Calculated properties

We ran r²SCAN on β-tin Si [I41/amd] and found that its density of states within about 0.4 eV of the Fermi level is 0.368 states/eV per atom.

We ran optB88-vdW on neutral antisite Hf on the Al sublattice (site 2 of 4) in Al4HfZrC5 [#160] (33-atom cell) and found that its density of states within about 0.4 eV of the Fermi level is 0.116 states/eV per atom.

When neutral interstitial Se in CdZn3S2Se2 [#8] (under +2.4% of biaxial strain in the (11-20) plane (on the ordered crystal's own axes), 32-atom cell, from the pure elements) is calculated with PBEsol+D3(BJ) (remark: doubtful: it includes the strain energy of another functional's geometry), the formation energy is 1.45 eV.

We ran PET-OMAD-S (machine-learned potential) on TiWRh2 [P4/mmm] and found that its volume is 14.4 Å³ per atom.